Simulation summary

compound & space group & system & functional & remark & surface energy σ [J m-2] \\
\hline
Hf3NbCN2 & Imm2 & (010) surface, 11.3 Å film & PBEsol & - & 1.69 \\
Sc5Ir4In & P4/mmm & (110) surface, 6.6 Å film & PET-OMat-S (machine-learned potential) & - & 1.46 \\
Ba2NiP & R3m & (11-20) surface, 4.1 Å thick film & HSE06 & doubtful: it includes the strain energy of another functional's geometry & 0.45 \\
TiCoAl & P63/mmc & (10-10) surface, 7.2 Å film & r2SCAN & - & 2.47 \\
In2PSb & I-42d & (110) surface, 8.8 Å thick film & HISS & doubtful: it includes the strain energy of another functional's geometry & 0.59 \\
BaBi2O6 & P-31m & (10-11) surface, 11.1 Å thick film & HSE06 & - & 0.65 \\
Mg6Pt2Ag & P-3m1 & (10-10) surface, 11.9 Å thick film & PET-MAD-S 1.6 (machine-learned potential) & - & 1.16 \\
SrZnGa2Sn & Imm2 & (100) surface, 6.7 Å film & PBEsol & - & 0.71 \\
rhombohedral perovskite barium cerium oxide & - & (11-20) surface, 9.4 Å thick film & PBEsol & - & 0.82 \\
PdAu3Sn6 & P3m1 & (11-20) surface, 9.0 Å thick film & r2SCAN & - & 0.56 \\
Sr4RhAg & C2/c & (110) surface, 14.3 Å thick film & PET-OMAD-S (machine-learned potential) & - & 0.33 \\
Au2Sn3 & R-3c & (10-11) surface, 8.8 Å thick film & PET-MAD-S 1.6 (machine-learned potential) & - & 0.53 \\
LaRhGe & C2/m & (001) surface, 10.4 Å thick film & r2SCAN & - & 0.86 \\
Sc4RhNi2 & R-3m & (0001) surface, 14.4 Å thick film & LDA & doubtful: it includes the strain energy of another functional's geometry & 1.30 \\
tristrontium dibismuthide & R-3c & (10-11) surface, 10.4 Å thick film & MACE-MPA-0 (machine-learned potential) & - & 0.41 \\
Ga2Ti2O7 & P2_1/c & (010) surface, 9.8 Å thick film & GAM & doubtful: it includes the strain energy of another functional's geometry & 0.68 \\
Fe2Co & Fmmm & (001) surface, 5.9 Å thick film & PBEsol & - & 2.87 \\
ScCuSe2 & C2/m & (100) surface, 12.5 Å thick film & BEEF-vdW & doubtful: it includes the strain energy of another functional's geometry & 0.33 \\
AuAsTe & C2/m & (001) surface, 19.7 Å thick film & PBEsol & - & 0.29 \\
KNaPH & P3m1 & (11-20) surface, 14.9 Å thick film & LDA & doubtful: it includes the strain energy of another functional's geometry & 0.31 \\
TaAu4 & I4/mmm & (110) surface, 8.2 Å thick film & MS0 & doubtful: it includes the strain energy of another functional's geometry & 1.57 \\
SnGe3 & R-3 & (11-20) surface, 10.3 Å thick film & HSE06 & doubtful: it includes the strain energy of another functional's geometry & 0.66 \\
PtNi2Ga & I-4m2 & (100) surface, 7.5 Å thick film & optB88-vdW & doubtful: it includes the strain energy of another functional's geometry & 2.09 \\
MgCu2In & Fm-3m & (110) surface, 6.6 Å thick film & r2SCAN & - & 0.99 \\
CaZnPtGe2 & I-4m2 & (100) surface, 8.3 Å film & HSE06 & doubtful: it includes the strain energy of another functional's geometry & 0.94 \\
CeFe2P2 & I4/mmm & (100) surface, 7.6 Å thick film & mBEEF & doubtful: it includes the strain energy of another functional's geometry & 1.77 \\
Ga3NPAs & Imm2 & (100) surface, 7.4 Å thick film & LDA & doubtful: it includes the strain energy of another functional's geometry & 0.84 \\
Cs2OsO2Cl4 & I4/mmm & (100) surface, 14.4 Å thick film & r2SCAN+rVV10 & - & 0.19 \\
SrMgIn3 & I-4m2 & (100) surface, 4.7 Å thick film & WC & - & 0.77 \\
Ir3Zn2Ga & Cmmm & (010) surface, 12.7 Å film & r2SCAN & - & 2.08 \\
GaAlAsSb & Pmm2 & (010) surface, 6.3 Å thick film & SevenNet-l3i5 (machine-learned potential) & - & 0.51 \\
calcium hafnium oxide & R-3 & (11-20) surface, 5.5 Å thick film & LDA & doubtful: it includes the strain energy of another functional's geometry & 1.43 \\